A (0001) slab of trigonal SnTa2O6 (space group P-31m) was studied in r2SCAN+rVV10 (remark: may be polar), where its surface energy per unit area equals 0.98 J/m2.
Within r2SCAN, the (10-17) surface of BiSn4PTe4 (space group R3m) is found to have a surface energy per unit area of 0.28 J/m2.
A (0001) slab of hexagonal CaGa2N2 (space group P-6m2) was studied in r2SCAN, where its surface energy per unit area equals 1.83 J/m2.
Within r2SCAN, a (1 0 0) slab of cubic Ce3Be3Al2O12 (space group Ia-3d) (remark: may be polar) is found to have a surface energy per unit area of 1.46 J/m2.
Within r2SCAN+rVV10, a (0 1 0) slab of orthorhombic Sb2TeSe2 (space group Pnma) is found to have a surface energy per unit area of 0.18 J/m2.
A (1 1 2) slab of tetragonal Ir5Sn6Bi (space group I4mm) was studied in r2SCAN, where its surface energy per unit area equals 1.16 J/m2.
Within r2SCAN, a (1 0 0) slab of orthorhombic InAl2F7 (space group Pmc2_1) (remark: may be polar) is found to have a surface energy per unit area of 1.72 J/m2.
A (1 1 0) slab of cubic perovskite BaSiO3 was studied in r2SCAN, where its surface energy per unit area equals 0.31 J/m2.
Within r2SCAN, a (1 0 0) slab of orthorhombic CuBS2 (space group Pna2_1) is found to have a surface energy per unit area of 0.35 J/m2.
Within r2SCAN, a (1 1 1) slab of tetragonal LiIn2Pb (space group P4/mmm) is found to have a surface energy per unit area of 0.38 J/m2.
A (02-21) slab of rhombohedral Ni4SiP7 (space group R3) (non-spin-polarized) was studied in r2SCAN, where its surface energy per unit area equals 1.26 J/m2.
Within r2SCAN, a (1 0 0) slab of cubic K2Mg2(SO4)3 (space group P2_13) is found to have a surface energy per unit area of 0.63 J/m2.
A (1 0 1) slab of orthorhombic HoPdGa (space group Pnma) was studied in r2SCAN, where its surface energy per unit area equals 1.21 J/m2.
Within r2SCAN, a (01-18) slab of rhombohedral LiMgScTeSe2 (space group R3m) is found to have a surface energy per unit area of 0.44 J/m2.
Within r2SCAN, a (0 0 1) slab of orthorhombic FeSb2 (space group Pnnm) is found to have a surface energy per unit area of 0.91 J/m2.
A (2 1 1) slab of cubic Ba2TiNbO6 (space group Fm-3m) was studied in r2SCAN, where its surface energy per unit area equals 1.27 J/m2.